DFT results

Calculations on Zr2MnZn (P4/mmm) (at 2.5 GPa) with r²SCAN+rVV10 yield a density of electronic states g(E) within roughly 0.2 eV on either side of the Fermi level of 0.739 states/eV per atom and an average vF of 3.415 10⁵ m/s. With rSCAN, we obtain for NbIr3 (P63/mmc) (remark: doubtful: it includes the strain energy of another functional's geometry) an E_f of -0.6 eV per atom. With r²SCAN+D4, we obtain for C₁₄H₁₄Cl₂HgN₂O (P1̄, #2) (remark: doubtful) an electron band mass of 3.25 m0. With HSE12, we obtain for YIn₂BiTe₆ (Cm, #8) a theoretical minimum direct band gap of 1.452 eV.